Calculated properties

## amorphous InGaZnO₄ quenched at 3 K/ps, Ga atom (neighbours O at 1.82, 1.82 and 1.85 Å; nearest metal Ga at 2.90 Å; 2.4 Å from the defect) at an O vacancy holding one H (charge 0; as H on metal; the missing O was bonded to 1 In, 1 Ga and 1 Zn; nearest metals Zn at 1.7 Å, In at 2.0 Å, Ga at 2.4 Å, Ga at 3.4 Å and Ga at 3.6 Å)
r²SCAN results
remark: not checked against measurements; a learned potential made the glass; this method's Ga and In couplings were 30 to 70% too small in two measured radicals; the isotropic part lacks core polarization; this form is never the stable one in HSE06
isotropic hyperfine coupling a_iso of gallium-69: 735 MHz
⁶⁹Ga hyperfine tensor principal component with the smallest absolute value: 686 MHz
principal ⁶⁹Ga HFCC (middle in magnitude): 694 MHz
gallium-69 principal hyperfine parameter A of largest magnitude: 825 MHz

## am-Ga₂O₃, Ga atom (neighbours O at 1.80, 1.88, 1.90 and 1.94 Å; nearest metal Ga at 2.84 Å; 2.12 Å from the defect) at an O vacancy (charge +1; the missing O was bonded to 3 Ga; nearest metals Ga at 1.7 Å, Ga at 2.1 Å, Ga at 2.4 Å, Ga at 2.6 Å and Ga at 3.3 Å)
r²SCAN results
remark: not checked against measurements; a learned potential made the glass; this method's Ga and In couplings were 30 to 70% too small in two measured radicals; the isotropic part lacks core polarization; this form is never the stable one in HSE06
isotropic hyperfine coupling a_iso of gallium-69: 126 MHz
⁶⁹Ga hyperfine tensor principal component with the smallest absolute value: 110 MHz
principal ⁶⁹Ga HFCC (middle in magnitude): 111 MHz
gallium-69 principal hyperfine parameter A of largest magnitude: 157 MHz

## amorphous gallium-zinc oxide (1:1 Ga:Zn), Ga atom (neighbours O at 1.83, 1.84 and 1.96 Å; nearest metal Zn at 3.01 Å; 1.69 Å from the defect) with the most spin in its sphere at an O vacancy (charge +1; the missing O was bonded to 1 Ga and 2 Zn; nearest metals Ga at 1.7 Å, Zn at 2.0 Å, Zn at 2.1 Å, Zn at 2.9 Å and Zn at 3.8 Å)
r²SCAN results
remark: not checked against measurements; a learned potential made the glass; this method's Ga and In couplings were 30 to 70% too small in two measured radicals; the isotropic part lacks core polarization; this form is never the stable one in HSE06
isotropic hyperfine coupling a_iso of gallium-69: 2257 MHz
⁶⁹Ga hyperfine tensor principal component with the smallest absolute value: 2184 MHz
principal ⁶⁹Ga HFCC (middle in magnitude): 2185 MHz
gallium-69 principal hyperfine parameter A of largest magnitude: 2403 MHz

## amorphous indium-gallium oxide (1:5 In:Ga), Ga atom (neighbours O at 1.88, 1.90, 1.98, 1.98 and 2.01 Å; nearest metal Ga at 2.88 Å; 4.74 Å from the defect) at an O vacancy holding one H (charge 0; as H on metal; the missing O was bonded to 3 Ga; nearest metals Ga at 1.9 Å, Ga at 1.9 Å, Ga at 2.0 Å, Ga at 3.1 Å and Ga at 3.6 Å)
HSE06 on r²SCAN geometries results
remark: not checked against measurements; a learned potential made the glass; this method's Ga and In couplings were 30 to 70% too small in two measured radicals; the isotropic part lacks core polarization; this form is never the stable one in HSE06
isotropic hyperfine coupling a_iso of gallium-69: 38.3 MHz
⁶⁹Ga hyperfine tensor principal component with the smallest absolute value: 37.2 MHz
principal ⁶⁹Ga HFCC (middle in magnitude): 37.2 MHz
gallium-69 principal hyperfine parameter A of largest magnitude: 40.5 MHz

## amorphous indium-gallium oxide (1:2 In:Ga), Ga atom (neighbours O at 1.81, 1.83 and 1.84 Å; nearest metal In at 2.81 Å; 2.96 Å from the defect) at an O vacancy holding one H (charge 0; as H on metal; the missing O was bonded to 3 In and 1 Ga; nearest metals Ga at 1.8 Å, In at 2.2 Å, In at 2.4 Å, In at 2.8 Å and Ga at 3.0 Å)
r²SCAN results
remark: not checked against measurements; a learned potential made the glass; this method's Ga and In couplings were 30 to 70% too small in two measured radicals; the isotropic part lacks core polarization; this form is never the stable one in HSE06
isotropic hyperfine coupling a_iso of gallium-69: 953 MHz
⁶⁹Ga hyperfine tensor principal component with the smallest absolute value: 894 MHz
principal ⁶⁹Ga HFCC (middle in magnitude): 896 MHz
gallium-69 principal hyperfine parameter A of largest magnitude: 1069 MHz

## amorphous Ga-Zn oxide (Ga:Zn = 5:1), Ga atom (neighbours O at 1.83, 1.90, 2.06 and 2.10 Å; nearest metal Ga at 2.76 Å; 1.48 Å from the defect) with the most spin in its sphere at an O vacancy (charge +1; the missing O was bonded to 3 Ga; nearest metals Ga at 1.5 Å, Ga at 1.9 Å, Ga at 2.2 Å, Ga at 3.2 Å and Ga at 3.6 Å)
HSE06 on r²SCAN geometries results
remark: not checked against measurements; a learned potential made the glass; this method's Ga and In couplings were 30 to 70% too small in two measured radicals; the isotropic part lacks core polarization; this form is never the stable one in HSE06
isotropic hyperfine coupling a_iso of gallium-69: 1527 MHz
⁶⁹Ga hyperfine tensor principal component with the smallest absolute value: 1476 MHz
principal ⁶⁹Ga HFCC (middle in magnitude): 1479 MHz
gallium-69 principal hyperfine parameter A of largest magnitude: 1625 MHz

## amorphous In-Ga-Zn oxide (In:Ga:Zn = 1:3:2), Ga atom (neighbours O at 1.83, 1.90 and 1.90 Å; nearest metal Ga at 2.99 Å; 1.69 Å from the defect) with the most spin in its sphere at an O vacancy (charge +1; the missing O was bonded to 3 Ga; nearest metals Ga at 1.7 Å, Ga at 1.7 Å, Zn at 3.1 Å, Ga at 3.3 Å and Zn at 3.3 Å)
r²SCAN results
remark: not checked against measurements; a learned potential made the glass; this method's Ga and In couplings were 30 to 70% too small in two measured radicals; the isotropic part lacks core polarization; this form is never the stable one in HSE06
isotropic hyperfine coupling a_iso of gallium-69: 1953 MHz
⁶⁹Ga hyperfine tensor principal component with the smallest absolute value: 1885 MHz
principal ⁶⁹Ga HFCC (middle in magnitude): 1887 MHz
gallium-69 principal hyperfine parameter A of largest magnitude: 2089 MHz

## amorphous gallium-zinc oxide (2:1 Ga:Zn), Ga atom (neighbours O at 1.84, 1.85, 1.88 and 1.90 Å; nearest metal Ga at 3.19 Å; 4.5 Å from the defect) at an O vacancy (charge +1; the missing O was bonded to 2 Ga and 1 Zn; nearest metals Ga at 1.5 Å, Zn at 2.3 Å, Ga at 2.4 Å, Ga at 3.0 Å and Ga at 3.1 Å)
HSE06 on r²SCAN geometries results
remark: not checked against measurements; a learned potential made the glass; this method's Ga and In couplings were 30 to 70% too small in two measured radicals; the isotropic part lacks core polarization; this form is never the stable one in HSE06
isotropic hyperfine coupling a_iso of gallium-69: 57.9 MHz
⁶⁹Ga hyperfine tensor principal component with the smallest absolute value: 55.0 MHz
principal ⁶⁹Ga HFCC (middle in magnitude): 55.3 MHz
gallium-69 principal hyperfine parameter A of largest magnitude: 63.5 MHz

## non-crystalline In–Ga–Zn oxide with [In]:[Ga]:[Zn] = 1:2:1, Ga atom (neighbours O at 1.94, 1.94, 2.00 and 2.09 Å; nearest metal Zn at 2.90 Å; 1.97 Å from the defect) with the most spin in its sphere at an O vacancy holding two H (charge +1; as H2; the missing O was bonded to 1 In, 1 Ga and 1 Zn; nearest metals Ga at 2.0 Å, Zn at 2.0 Å, In at 2.9 Å, Ga at 3.1 Å and Ga at 3.2 Å)
HSE06 on r²SCAN geometries results
remark: not checked against measurements; a learned potential made the glass; this method's Ga and In couplings were 30 to 70% too small in two measured radicals; the isotropic part lacks core polarization; this form is never the stable one in HSE06
isotropic hyperfine coupling a_iso of gallium-69: 2105 MHz
⁶⁹Ga hyperfine tensor principal component with the smallest absolute value: 2033 MHz
principal ⁶⁹Ga HFCC (middle in magnitude): 2034 MHz
gallium-69 principal hyperfine parameter A of largest magnitude: 2247 MHz

## amorphous indium-gallium oxide (1:1 In:Ga), Ga atom (neighbours O at 1.86, 1.87, 1.88 and 1.94 Å; nearest metal Ga at 2.81 Å; 1.96 Å from the defect) at an O vacancy (charge +1; the missing O was bonded to 1 In and 2 Ga; nearest metals Ga at 1.9 Å, Ga at 2.0 Å, In at 2.5 Å, In at 2.9 Å and Ga at 3.2 Å)
LAK on r²SCAN geometries results
remark: not checked against measurements; a learned potential made the glass; it may ionize in a larger cell; the isotropic part lacks core polarization; this form is never the stable one in HSE06
isotropic hyperfine coupling a_iso of gallium-69: 214 MHz
⁶⁹Ga hyperfine tensor principal component with the smallest absolute value: 189 MHz
principal ⁶⁹Ga HFCC (middle in magnitude): 193 MHz
gallium-69 principal hyperfine parameter A of largest magnitude: 260 MHz

## amorphous gallium-zinc oxide (1:2 Ga:Zn), Ga atom (neighbours O at 1.84, 1.85 and 1.91 Å; nearest metal Ga at 2.96 Å; 1.61 Å from the defect) with the most spin in its sphere at an O vacancy (charge +1; the missing O was bonded to 1 Ga and 3 Zn; nearest metals Ga at 1.6 Å, Zn at 2.3 Å, Zn at 2.4 Å, Zn at 2.5 Å and Ga at 3.5 Å)
HSE06 on r²SCAN geometries results
remark: not checked against measurements; a learned potential made the glass; this method's Ga and In couplings were 30 to 70% too small in two measured radicals; the isotropic part lacks core polarization; this form is never the stable one in HSE06
isotropic hyperfine coupling a_iso of gallium-69: 1882 MHz
⁶⁹Ga hyperfine tensor principal component with the smallest absolute value: 1808 MHz
principal ⁶⁹Ga HFCC (middle in magnitude): 1810 MHz
gallium-69 principal hyperfine parameter A of largest magnitude: 2028 MHz

## amorphous In-Ga-Zn oxide (In:Ga:Zn = 2:3:1), Ga atom (neighbours O at 1.81, 1.81 and 1.83 Å; nearest metal Ga at 3.12 Å; 1.88 Å from the defect) at an O vacancy holding one H (charge 0; as H on metal; the missing O was bonded to 1 In and 2 Ga; nearest metals Ga at 1.8 Å, Ga at 1.9 Å, In at 2.2 Å, Ga at 3.5 Å and Ga at 3.8 Å)
r²SCAN results
remark: not checked against measurements; a learned potential made the glass; this method's Ga and In couplings were 30 to 70% too small in two measured radicals; the isotropic part lacks core polarization; this form is never the stable one in HSE06
isotropic hyperfine coupling a_iso of gallium-69: 366 MHz
⁶⁹Ga hyperfine tensor principal component with the smallest absolute value: 332 MHz
principal ⁶⁹Ga HFCC (middle in magnitude): 333 MHz
gallium-69 principal hyperfine parameter A of largest magnitude: 434 MHz

## amorphous In-Ga-Zn oxide (In:Ga:Zn = 1:4:1), Ga atom (neighbours O at 1.84, 1.87 and 1.87 Å; nearest metal In at 3.03 Å; 1.81 Å from the defect) with the most spin in its sphere at an O vacancy (charge +1; the missing O was bonded to 2 Ga and 1 Zn; nearest metals Ga at 1.8 Å, Ga at 1.9 Å, Zn at 2.2 Å, Zn at 3.6 Å and Zn at 3.7 Å)
LAK on r²SCAN geometries results
remark: not checked against measurements; a learned potential made the glass; the isotropic part lacks core polarization; this form is never the stable one in HSE06
isotropic hyperfine coupling a_iso of gallium-69: 1350 MHz
⁶⁹Ga hyperfine tensor principal component with the smallest absolute value: 1290 MHz
principal ⁶⁹Ga HFCC (middle in magnitude): 1294 MHz
gallium-69 principal hyperfine parameter A of largest magnitude: 1466 MHz

## non-crystalline In–Ga–Zn oxide with [In]:[Ga]:[Zn] = 1:3:6, Ga atom (neighbours O at 1.85, 1.87 and 1.91 Å; H at 1.85 Å; nearest metal Ga at 2.72 Å; 1.8 Å from the defect) at an O vacancy holding one H (charge 0; as H on metal; the missing O was bonded to 1 Ga and 3 Zn; nearest metals Ga at 1.8 Å, Zn at 1.9 Å, Zn at 2.4 Å, Zn at 2.7 Å and Ga at 2.9 Å)
LAK on r²SCAN geometries results
remark: not checked against measurements; a learned potential made the glass; it may ionize in a larger cell; the isotropic part lacks core polarization; this form is never the stable one in HSE06
isotropic hyperfine coupling a_iso of gallium-69: 1019 MHz
⁶⁹Ga hyperfine tensor principal component with the smallest absolute value: 980 MHz
principal ⁶⁹Ga HFCC (middle in magnitude): 984 MHz
gallium-69 principal hyperfine parameter A of largest magnitude: 1093 MHz

## amorphous indium-gallium oxide (2:1 In:Ga), Ga atom (neighbours O at 1.86, 1.86, 1.86 and 2.15 Å; nearest metal Ga at 2.88 Å; 1.82 Å from the defect) at an O vacancy (charge +1; the missing O was bonded to 2 In and 2 Ga; nearest metals Ga at 1.8 Å, Ga at 1.9 Å, In at 2.6 Å, In at 2.9 Å and Ga at 3.4 Å)
LAK on r²SCAN geometries results
remark: not checked against measurements; a learned potential made the glass; the isotropic part lacks core polarization; this form is never the stable one in HSE06
isotropic hyperfine coupling a_iso of gallium-69: 299 MHz
⁶⁹Ga hyperfine tensor principal component with the smallest absolute value: 269 MHz
principal ⁶⁹Ga HFCC (middle in magnitude): 270 MHz
gallium-69 principal hyperfine parameter A of largest magnitude: 359 MHz

## non-crystalline In–Ga–Zn oxide with [In]:[Ga]:[Zn] = 1:1:4, Ga atom (neighbours O at 1.92, 1.94, 1.94 and 2.03 Å; nearest metal Zn at 2.80 Å; 1.77 Å from the defect) with the most spin in its sphere at an O vacancy (charge +1; the missing O was bonded to 1 In, 1 Ga and 2 Zn; nearest metals Ga at 1.8 Å, Zn at 2.2 Å, In at 2.5 Å, Zn at 2.6 Å and Zn at 3.2 Å)
LAK on r²SCAN geometries results
remark: not checked against measurements; a learned potential made the glass; the isotropic part lacks core polarization; this form is never the stable one in HSE06
isotropic hyperfine coupling a_iso of gallium-69: 1707 MHz
⁶⁹Ga hyperfine tensor principal component with the smallest absolute value: 1652 MHz
principal ⁶⁹Ga HFCC (middle in magnitude): 1654 MHz
gallium-69 principal hyperfine parameter A of largest magnitude: 1816 MHz